First-principles data

We ran r²SCAN on B13C3N12 (No. 164) and found that its E_form is -1.15 eV atom⁻¹.